Simulation summary

At the r2SCAN+rVV10 level, Cs2IrI2Br4 (I4/mmm) shows a 4p orbital population per Br atom (occupied states) of 5.4 and a Br 4p-band center vs. EF (occupied states) of -2.10 eV.

At the r²SCAN level, SrZn2In3 (C2/m) shows a 3d orbital population per Zn atom (occupied states) of 10, a Zn 3d-band center vs. EF (occupied states) of -7.62 eV, a 5s orbital population per In atom (occupied states) of 1.4, an In 5s-band center vs. EF (occupied states) of -5.39 eV, a 5p orbital population per In atom (occupied states) of 2.5 and an In 5p-band center vs. EF (occupied states) of -2.89 eV.

At the r2SCAN+rVV10 level, Y6AlS3 (yttrium aluminum sulfide) (P2_1/m) shows a 4d orbital population per Y atom (occupied states) of 2.1, an Y 4d-band center vs. EF (occupied states) of -2.26 eV, a 3p orbital population per Al atom (occupied states) of 2.5, an Al 3p-band center vs. EF (occupied states) of -1.47 eV, a 3p orbital population per S atom (occupied states) of 4.6 and a S 3p-band center vs. EF (occupied states) of -5.09 eV.

At the r²SCAN level, Tl2Ag3(PO4)3 (C2/c) shows a 6s orbital population per Tl atom (occupied states) of 0.7, an occupied Tl 6s band centre relative to the VBM of -7.27 eV, a 6p orbital population per Tl atom (occupied states) of 0.7, an occupied Tl 6p band centre relative to the VBM of -5.51 eV, a 4d orbital population per Ag atom (occupied states) of 9.9 and an occupied Ag 4d band centre relative to the VBM of -1.29 eV.

At the r2SCAN+rVV10 level, Rb2ReI4Br2 (C2/m) shows a 4p orbital population per Rb atom (occupied states) of 6.0, an occupied Rb 4p band centre relative to the VBM of -10.18 eV, a 5d orbital population per Re atom (occupied states) of 5.4, an occupied Re 5d band centre relative to the VBM of -2.72 eV, a 5p orbital population per I atom (occupied states) of 5.4 and an occupied I 5p band centre relative to the VBM of -1.73 eV.

According to r²SCAN, Ti6MnAs2 (titanium manganese arsenide) (P-62m) has a 4p orbital population per As atom (occupied states) of 3.9 and an As 4p-band center vs. EF (occupied states) of -4.11 eV.

At the r²SCAN level, the Pd-Cu-Au compound Pd2Cu2Au5 (P-1) shows a 4d orbital population per Pd atom (occupied states) of 9.5, a Pd 4d-band center vs. EF (occupied states) of -2.37 eV, a 3d orbital population per Cu atom (occupied states) of 9.8, a Cu 3d-band center vs. EF (occupied states) of -2.25 eV, a 5d orbital population per Au atom (occupied states) of 9.7 and an Au 5d-band center vs. EF (occupied states) of -4.43 eV.

According to r²SCAN, CaZn2Si2O7·H2O (Aea2) has a 3d orbital population per Zn atom (occupied states) of 9.9, an occupied Zn 3d band centre relative to the VBM of -3.90 eV, a 1s orbital population per H atom (occupied states) of 0.4, an occupied H 1s band centre relative to the VBM of -6.76 eV, a 3p orbital population per Si atom (occupied states) of 0.9 and an occupied Si 3p band centre relative to the VBM of -4.20 eV.

According to r2SCAN+rVV10, WMo3Te4S4 (P-6m2) has a 5p orbital population per Te atom (occupied states) of 4.0, a Te 5p-band center vs. EF (occupied states) of -3.33 eV, a 3p orbital population per S atom (occupied states) of 4.3 and a S 3p-band center vs. EF (occupied states) of -4.52 eV.

According to r²SCAN, Er7Ni2Te2 (Imm2) has a 5p orbital population per Te atom (occupied states) of 4.5 and a Te 5p-band center vs. EF (occupied states) of -4.10 eV.

According to r²SCAN, HfAgIn2 (P4/mmm) has a 5p orbital population per In atom (occupied states) of 2.3 and an In 5p-band center vs. EF (occupied states) of -3.39 eV.

According to r²SCAN, Hf3Ni4Bi2Sb2 (hafnium nickel bismuth antimonide) (I-42m) has a 5d orbital population per Hf atom (occupied states) of 3.1, an occupied Hf 5d band centre relative to the VBM of -2.44 eV, a 3d orbital population per Ni atom (occupied states) of 8.9, an occupied Ni 3d band centre relative to the VBM of -2.00 eV, a 6s orbital population per Bi atom (occupied states) of 1.6 and an occupied Bi 6s band centre relative to the VBM of -11.54 eV.

At the r2SCAN+rVV10 level, RbHgInBr4 (rubidium mercury indium bromide) (C2/m) shows a 4p orbital population per Rb atom (occupied states) of 6.0, an occupied Rb 4p band centre relative to the VBM of -10.75 eV, a 5d orbital population per Hg atom (occupied states) of 10, an occupied Hg 5d band centre relative to the VBM of -4.57 eV, a 5s orbital population per In atom (occupied states) of 0.9 and an occupied In 5s band centre relative to the VBM of -7.18 eV.

At the r²SCAN level, Ti5Si2Sb2 (Cmce) shows a 5p orbital population per Sb atom (occupied states) of 3.7 and a Sb 5p-band center vs. EF (occupied states) of -3.48 eV.

At the r²SCAN level, Sm2Ru3Sn5 (I-43m) shows a 5d orbital population per Sm atom (occupied states) of 2.3, a Sm 5d-band center vs. EF (occupied states) of -2.40 eV, a 4d orbital population per Ru atom (occupied states) of 7.5, a Ru 4d-band center vs. EF (occupied states) of -1.81 eV, a 5s orbital population per Sn atom (occupied states) of 1.3 and a Sn 5s-band center vs. EF (occupied states) of -7.41 eV.

At the r2SCAN+U level, quadruple perovskite SrCu3Ti4O12 shows a 3d orbital population per Cu atom (occupied states) of 9.2, an occupied Cu 3d band centre relative to the VBM of -3.32 eV, a 3d orbital population per Ti atom (occupied states) of 1.9, an occupied Ti 3d band centre relative to the VBM of -3.48 eV, a 2p orbital population per O atom (occupied states) of 5.0 and an occupied O 2p band centre relative to the VBM of -2.71 eV.

At the r²SCAN level, the Sc-Pd-Bi compound ScPd2Bi (Fm-3m) shows a 3d orbital population per Sc atom (occupied states) of 1.7, a Sc 3d-band center vs. EF (occupied states) of -2.64 eV, a 4d orbital population per Pd atom (occupied states) of 9.4, a Pd 4d-band center vs. EF (occupied states) of -3.37 eV, a 6s orbital population per Bi atom (occupied states) of 1.7 and a Bi 6s-band center vs. EF (occupied states) of -11.63 eV.

According to r²SCAN, Pd8SnTe2 (palladium tin telluride) (C2/m) has a 5s orbital population per Te atom (occupied states) of 1.7, a Te 5s-band center vs. EF (occupied states) of -12.44 eV, a 5p orbital population per Te atom (occupied states) of 4.0 and a Te 5p-band center vs. EF (occupied states) of -4.79 eV.

According to r²SCAN, La2Pd5Si3 (lanthanum palladium silicide) (Cmc2_1) has a 5d orbital population per La atom (occupied states) of 2.0, a La 5d-band center vs. EF (occupied states) of -2.48 eV, a 4f orbital population per La atom (occupied states) of 0.2, a La 4f-band center vs. EF (occupied states) of -2.00 eV, a 4d orbital population per Pd atom (occupied states) of 9.2 and a Pd 4d-band center vs. EF (occupied states) of -3.57 eV.

At the r²SCAN level, Ce2NiPuS5 (cerium nickel plutonium sulfide) (Cmc2_1) shows a 5d orbital population per Ce atom (occupied states) of 1.8, a 4f orbital population per Ce atom (occupied states) of 1.2, a Ce 4f-band center vs. EF (occupied states) of -0.46 eV, a 3d orbital population per Ni atom (occupied states) of 8.7, a Ni 3d-band center vs. EF (occupied states) of -1.84 eV and a 6d orbital population per Pu atom (occupied states) of 2.2.

According to r2SCAN+rVV10, BaNb3Te3 (barium niobium telluride) (P2_1/m) has a 5p orbital population per Te atom (occupied states) of 4.7 and a Te 5p-band center vs. EF (occupied states) of -3.33 eV.

According to r²SCAN, La3Rh4Ga4 (C2/m) has a 5d orbital population per La atom (occupied states) of 1.9, a La 5d-band center vs. EF (occupied states) of -2.45 eV, a 4f orbital population per La atom (occupied states) of 0.2, a La 4f-band center vs. EF (occupied states) of -1.65 eV, a 4d orbital population per Rh atom (occupied states) of 8.4 and a Rh 4d-band center vs. EF (occupied states) of -2.32 eV.

At the r²SCAN level, Nb6PtSb (Pm-3) shows a 5p orbital population per Sb atom (occupied states) of 3.3 and a Sb 5p-band center vs. EF (occupied states) of -4.54 eV.

According to r²SCAN, the Rh-Ir compound RhIr4 (I4/m) has a 4d orbital population per Rh atom (occupied states) of 8.2, a Rh 4d-band center vs. EF (occupied states) of -3.46 eV, a 5d orbital population per Ir atom (occupied states) of 7.8 and an Ir 5d-band center vs. EF (occupied states) of -3.92 eV.

According to r2SCAN+U, Li2Fe3SbO8 (P6_3mc) has a 2p orbital population per O atom (occupied states) of 5.2 and an occupied O 2p band centre relative to the VBM of -3.03 eV.

At the r²SCAN level, BaIr2As2 (barium iridium arsenide) (C2/c) shows a 5p orbital population per Ba atom (occupied states) of 6.0, a Ba 5p-band center vs. EF (occupied states) of -13.88 eV, a 5d orbital population per Ir atom (occupied states) of 8.1, an Ir 5d-band center vs. EF (occupied states) of -3.18 eV, a 4s orbital population per As atom (occupied states) of 1.7 and an As 4s-band center vs. EF (occupied states) of -12.19 eV.

According to r²SCAN, Au5SnGe (gold tin germanide) (P4/mmm) has a 4s orbital population per Ge atom (occupied states) of 1.7, a Ge 4s-band center vs. EF (occupied states) of -8.86 eV, a 4p orbital population per Ge atom (occupied states) of 3.0 and a Ge 4p-band center vs. EF (occupied states) of -4.41 eV.

At the r2SCAN+rVV10 level, TaI4 (tantalum iodide) (P-1) shows a 5d orbital population per Ta atom (occupied states) of 3.8, an occupied Ta 5d band centre relative to the VBM of -3.00 eV, a 5p orbital population per I atom (occupied states) of 5.1 and an occupied I 5p band centre relative to the VBM of -2.60 eV.

At the r²SCAN level, the Sc-Zn-In compound ScZn2In (Amm2) shows a 5p orbital population per In atom (occupied states) of 2.9 and an In 5p-band center vs. EF (occupied states) of -3.23 eV.

At the r²SCAN level, Ca2N2F (C2/c) shows a 2p orbital population per N atom (occupied states) of 4.0, a N 2p-band center vs. EF (occupied states) of -4.69 eV, a 2p orbital population per F atom (occupied states) of 5.8 and a F 2p-band center vs. EF (occupied states) of -7.20 eV.

At the r²SCAN level, KTlOs2O8 (potassium thallium osmium oxide) (C2/m) shows a 5d orbital population per Os atom (occupied states) of 4.8, an occupied Os 5d band centre relative to the VBM of -7.32 eV, a 2p orbital population per O atom (occupied states) of 4.7 and an occupied O 2p band centre relative to the VBM of -4.84 eV.

According to r2SCAN+rVV10, Rb2HgCdBr6 (rubidium mercury cadmium bromide) (C2/m) has a 4p orbital population per Rb atom (occupied states) of 6.0, an occupied Rb 4p band centre relative to the VBM of -9.47 eV, a 5d orbital population per Hg atom (occupied states) of 10, an occupied Hg 5d band centre relative to the VBM of -5.84 eV, a 4d orbital population per Cd atom (occupied states) of 10 and an occupied Cd 4d band centre relative to the VBM of -7.48 eV.